Simulation summary

Calculations on sodium copper selenide (Na3CuSe2) in R-3c with r²SCAN+rVV10 yield a distance to the next valence band of 0.01 eV.
With r²SCAN, we obtain for NaAgZrS3 in P21/m a distance to the next valence band of 0.10 eV.